## TiScO3 (Cc)
HSE06 results
magnetic moment per atom: 0.00 μ_B/atom

## Mg2YKS4 (R-3m)
HSE06 results
magnetic moment per atom: 0.00 μ_B/atom

## Zn4NiO5 (P1)
r²SCAN+U results
remark: the magnetic order is undecided
magnetic moment per atom: 0.20 μ_B/atom

## CrO2 (Pbcn)
r2SCAN results
magnetic moment per atom: 0.67 μ_B/atom
observed: CrO2 (P42/mnm): saturation moment per atom = 0.7 μB

## WSn3O6 (P21/m)
HSE06 results
magnetic moment per atom: 0.00 μ_B/atom

## GaCr2B (P63/mmc)
PBEsol results
magnetic moment per atom: 0.00 μ_B/atom

## BiSc3Se6 (R-3)
HSE06 results
magnetic moment per atom: 0.00 μ_B/atom

## tetragonal potassium azide
r2SCAN results
magnetic moment per atom: 0.00 μ_B/atom

## titanium diselenide (TiSe2) (P63/mmc)
r²SCAN+D4 results
magnetic moment per atom: 0.00 μ_B/atom

## TaTiSrTl5Se8 (P2)
r²SCAN+rVV10 results
magnetic moment per atom: 0.00 μ_B/atom

## Y3P2Te (P-3m1)
r²SCAN+rVV10 results
magnetic moment per atom: 0.00 μ_B/atom

## BeK4P2 (R-3m)
r2SCAN results
magnetic moment per atom: 0.00 μ_B/atom

## BaCN2 (Pnma)
r²SCAN+rVV10 results
magnetic moment per atom: 0.00 μ_B/atom

## BaSb2O6 (P-31m)
r2SCAN results
magnetic moment per atom: 0.00 μ_B/atom

## Pd2Tb2O7 (Fd-3m)
HSE06 results
remark: 4f moments left out
magnetic moment per atom: 0.00 μ_B/atom

## Rh4Cu3O8 (R-3m)
r2SCAN results
remark: the magnetic order is undecided
magnetic moment per atom: 0.07 μ_B/atom